Simulation summary

Q: What does HISS+SOC give for Ba$_{2}$SbZnN [P4/mmm]?
A: The computed band gap is 0.00 eV.

Task: estimate the hybrid DFT (HSE06) result for LaNiBi [F-43m] (+3.6% shear strain between [001] and [110]).
Answer: computed band gap 0.48 eV

Q: What does PET-MAD-S 1.6 (machine-learned potential) give for ZrWSi [Ima2]?
A: The lowest optical phonon at the zone centre (negative if imaginary) is 112.2 cm⁻¹.

Task: estimate the PET-OMAD-S (machine-learned potential) result for ZnHgSeTe [P3m1] (under biaxial strain of -3% in the (001) plane) (remark: without LO-TO splitting).
Answer: top optical phonon 219 cm-1

Q: What does DFT (r2SCAN) give for MgCd [P4/mmm] (using the PdCd cell parameters)?
A: The density of states within about 0.2 eV of the Fermi level is 0.266 states/eV per atom, the Drude plasma energy (mean over directions) is 8.782 eV, the Drude plasma energy (in the basal plane) is 8.435 eV, the Drude plasma energy (along c) is 9.438 eV, the resistivity times mean free path, ρλ (mean over directions) is 9.022 10⁻¹⁶ Ω m² and the resistivity times mean free path, ρλ (in the basal plane) is 9.745 10⁻¹⁶ Ω m².

Q: What does SevenNet-l3i5 (machine-learned potential) give for ScIn$_{3}$AlN$_{5}$ [R3m] (uniaxially strained by +2% along [1$\bar{1}$00])?
A: The lowest optical phonon at the zone centre (negative if imaginary) is 52.91 cm⁻¹.

Q: What does DFT (r2SCAN) give for YRh$_{3}$B$_{2}$ [P6/mmm]?
A: The energy of formation is -0.78 eV/atom.

Task: estimate the HSEsol result for Al$_{4}$N$_{3}$P [Pmm2].
Answer: volume 12.2 Å³/atom

Task: estimate the RPA@r2SCAN result for ScPdP [F$\bar{4}$3m].
Answer: energy of formation -1.07 eV/atom

Q: What does PBEsol+D3(BJ)+SOC give for BeCd$_{3}$S$_{4}$ [I$\bar{4}$2m] (using the BeCd$_{3}$Se$_{4}$ cell parameters)?
A: The computed smallest direct gap is 1.143 eV.

Q: What does DFT (LDA) give for Ag$_{2}$MnPbTe$_{4}$ [I$\bar{4}$2m]?
A: The computed band gap is 0.00 eV.

Task: estimate the LDA+U result for titanium orthosilicate [Cmmm].
Answer: mean electron mass 0.88 m_e

Q: What does BEEF-vdW give for In$_{2}$GaAlSb$_{4}$ [P$\bar{4}$m2]?
A: The shear modulus (Hill average) is 21.57 GPa, the Young's modulus (Hill average) is 54.62 GPa, the elastic constant C11 is 70.84 GPa, the elastic constant C12 is 17.21 GPa, the elastic constant C13 is 28.83 GPa and the elastic constant C33 is 58.68 GPa.

Task: estimate the rev-vdW-DF2 result for Pb$_{3}$SeTe$_{2}$ [Immm].
Answer: volume 34.2 Å³/atom

Q: What does DFT-PBEsol give for Ba3Cd3SbAs2H3 [R3]?
A: The elastic constant C13 is 24.39 GPa, the elastic constant C33 is 47.05 GPa, the elastic constant C44 is 33.06 GPa, the Poisson's ratio (Hill average) is 0.232, the longitudinal speed of sound in a polycrystal is 3.638 km/s and the transverse speed of sound in a polycrystal is 2.149 km/s.

Task: estimate the HSE06+D3(BJ) result for ZrTi$_{3}$Te$_{8}$ [R$\bar{3}$m] (uniaxially strained by -0.5% along [1$\bar{1}$00]) (remark: doubtful).
Answer: density of states within about 0.4 eV of the Fermi level 0.243 states/eV per atom

Task: estimate the DFT (LDA) result for Na$_{2}$InPb [F$\bar{4}$3m] (using the Na$_{2}$CdPb cell parameters).
Answer: density of states within about 0.2 eV of the Fermi level 0.545 states/eV per atom and mean Fermi velocity 7.149 10⁵ m/s

Q: What does DSH give for SrPbAlTaO$_{6}$ [F$\bar{4}$3m]?
A: The computed band gap is 5.29 eV.

Task: estimate the DFT-PBEsol result for Cu$_{2}$HgSnSeTe$_{3}$ [Cm].
Answer: lowest optical phonon at the zone centre (negative if imaginary) 35.16 cm⁻¹

Task: estimate the DFT-PBEsol result for Cs$_{2}$LiWF$_{6}$ [Fm$\bar{3}$m].
Answer: density of states within about 0.2 eV of the Fermi level 1.584 states/eV per atom, shear modulus (Hill average) 6.88 GPa, Young's modulus (Hill average) 19.58 GPa, elastic constant C11 44.76 GPa, elastic constant C12 40.58 GPa and elastic constant C44 14.39 GPa

Q: What does hybrid DFT (HSE06) give for MoCrN [P4/nmm]?
A: The density of states within about 0.2 eV of the Fermi level is 0.337 states/eV per atom, the shear modulus (Hill average) is 153.5 GPa, the Young's modulus (Hill average) is 400.5 GPa, the elastic constant C11 is 622.5 GPa, the elastic constant C12 is 323.1 GPa and the elastic constant C13 is 148.7 GPa.

Q: What does HISS give for MgCd$_{2}$HgTe$_{4}$ [P$\bar{4}$2m] (pressure: 4 GPa)?
A: The computed smallest direct gap is 2.044 eV.

Task: estimate the DFT-PBEsol result for Na$_{2}$ThAs$_{2}$ [P$\bar{3}$m1].
Answer: energy of formation -0.81 eV/atom

Task: estimate the DFT-PBEsol result for Nb3TiRh2 [P4mm].
Answer: computed band gap 0.00 eV